DFT results

DD-RSH-CAM run on 2H-MoSe2 (space group P63/mmc), Ag on Mo's site finished: maximum stable charge state = 1 e
DD-RSH-CAM run on hafnon (hafnium(IV) silicate), strontium-for-hafnium substitution (remark: a further charge may be stable) finished: maximum stable charge state = 0.00 e, lowest stable charge state q = -2 e
DFT-HSE06 run on ordered Ga0.5Al0.5Sb (space group P-4m2, no. 115), silver-for-gallium substitution, alloy with an ordered atomic arrangement finished: maximum stable charge state = 0.00 e, lowest stable charge state q = -2 e
DD-RSH-CAM run on ordered In0.125Al0.875N (space group Cm, no. 8), vanadium-for-aluminum substitution, ordered compound, not a random alloy, Wyckoff site 4b, 4 × N at d_avg = 1.90 Å (remark: this method missed its lab check) finished: maximum stable charge state = 2 e, lowest stable charge state q = -1 e
DD-RSH-CAM run on InAl3P4 (space group P-43m), K on In's site, an ordered alloy (remark: a further charge may be stable) finished: maximum stable charge state = 3 e, lowest stable charge state q = -2 e
DFT-HSE06 run on B-Ta2O5 (space group C2/c), Br on O's site, on the 4e site with 2 Ta neighbours at a mean 1.91 Å (remark: a further charge may be stable; this method missed its lab check) finished: maximum stable charge state = 7 e
DD-RSH-CAM run on gamma-InSe (space group R3m), interstitial Cr (remark: a lower state may be missing; a further charge may be stable; this method missed its lab check) finished: maximum stable charge state = 2 e, lowest stable charge state q = 0.00 e
DFT-HSE06 run on polar orthorhombic hafnium(IV) oxide (space group Pca21, no. 29), zirconium-for-hafnium substitution (remark: a further charge may be stable) finished: maximum stable charge state = 0.00 e